Computed values

With rev-vdW-DF2, we obtain for TaNBr3 adsorbed on N-terminated ε-TaN(10-11) a shortest bond from adsorbate Ta to surface N of 2.02 Å, a shortest bond from adsorbate Ta to surface Ta of 2.93 Å, a shortest bond from adsorbate Br to surface Ta of 2.69 Å, a shortest bond from adsorbate N to surface Ta of 2.10 Å, a longest Ta-Br bond length within the adsorbate of 2.84 Å and a Ta-N bond length within the adsorbate of 1.85 Å.